Compound & Space group & Method & Unit-cell edge length a [Å] & Lattice parameter c [Å] & Density [g/cc] & avg. NN distance r_NN [Å] \\
\hline
ordered Ga0.5Al0.5P0.75Sb0.25 & P3m1 & r²SCAN & 3.970 & 13.13 & 3.783 & 2.401 \\